Calculated properties

compound & case & method & density of states within about 0.2 eV of the Fermi level [states/eV per atom] & spin polarisation near the Fermi level [%] & largest spin moment on one atom [μB] \\
\hline
Mn$_2$SSe$_2$ & ultrathin sheet & DFT (r2SCAN) & 0.280 & 99.99 & 4.014 \\